{"compound": "bcc Ta Σ5 (310)[001] symmetrical tilt grain boundary with Si impurity", "system": "A = 1.04 nm² per solute", "method": "PBEsol", "remark": "the same calculation in r2SCAN missed its lab check", "lowest segregation energy, referenced to a substitutional site in bulk Ta (negative values favour segregation) [eV]": -1.23}